First-principles data

Task: estimate the LDA result for a platinum substitutional on cobalt (12-fold site) in Co$_{2}$Al$_{5}$ [#194] (substitution level 1/8) (remark: doubtful: it includes the strain energy of another functional's geometry).
Answer: substitution energy -0.75 eV

Task: estimate the WC result for Cl substituting for Te (6-fold site) in Nb3Te4 [P63/m] (1 in 16) (remark: doubtful: it includes the strain energy of another functional's geometry).
Answer: substitution energy -0.29 eV

Task: estimate the r²SCAN+D3(BJ) result for an aluminum substitutional on gallium (site 3 of 5) in ordered In$_{0.375}$Ga$_{0.625}$Te$_{0.125}$Se$_{0.875}$ [#156] (substitution level 1/15).
Answer: substitution energy -0.34 eV

Task: estimate the LDA result for a hafnium substitutional on indium in InP (substitution level 1/16) (remark: doubtful: it includes the strain energy of another functional's geometry).
Answer: substitution energy 0.33 eV

Q: What does r²SCAN+SOC give for Pt substituting for Ge in Y5Ge3 [P63/mcm] (1 in 12) (remark: doubtful: it includes the strain energy of another functional's geometry)?
A: The substitution energy is 0.14 eV.

Task: estimate the PBEsol result for an arsenic substitutional on selenium (site 8 of 8) in ordered PbZnSe$_{1.6}$Te$_{0.4}$ [#1] (substitution level 1/16) (remark: doubtful: it relaxed to a cell whose proportions differ from the given one's by over 8%).
Answer: substitution energy 1.60 eV

Task: estimate the r2SCAN result for a tantalum substitutional on titanium (site 2 of 3) in Ti$_{5}$In$_{6}$ [#12] (substitution level 1/15).
Answer: substitution energy 1.19 eV

Q: What does r2SCAN give for Al substituting for Ir in Cr3Ir [Pm-3n] (1 in 8)?
A: The substitution energy is -0.21 eV.

Q: What does HSE06+D3(BJ) give for Sb substituting for Se (next to 1 Hf and 2 Sn) in Hf2ZrSn2Se10 [P-1] (1 in 20) (remark: doubtful: it includes the strain energy of another functional's geometry)?
A: The substitution energy is 1.60 eV.

Task: estimate the HSE06 result for a silicon substitutional on aluminum (site 2 of 4) in Mo$_{3}$Al$_{8}$ [#12] (substitution level 1/24).
Answer: substitution energy 0.53 eV

Q: What does MACE-MPA-0 (machine-learned potential) give for a lead substitutional on tin in HfCuSn [#139] (substitution level 1/10)?
A: The substitution energy is 0.93 eV.

Q: What does PBEsol give for a gallium substitutional on zinc (site 1 of 3) in Hf$_{6}$CuZn$_{5}$ [#12] (substitution level 1/10)?
A: The substitution energy is -0.65 eV.

Q: What does PBEsol give for Ba substituting for Sr in SrIrRh2Ga4 [R-3m] (1 in 4)?
A: The substitution energy is 0.19 eV.

Q: What does r2SCAN give for Ba substituting for Rb in RbNa2Au3Bi2 [R-3m] (1 in 4)?
A: The substitution energy is -0.82 eV.

Q: What does HSE06 give for an iridium substitutional on magnesium in lithium niobate-type MgTiO$_{3}$ (substitution level 1/8)?
A: The substitution energy is 7.08 eV.

Task: estimate the PBEsol result for an arsenic substitutional on selenium in BaAg$_{2}$SiSe$_{2}$Te$_{2}$ [#5] (substitution level 1/8).
Answer: substitution energy 1.16 eV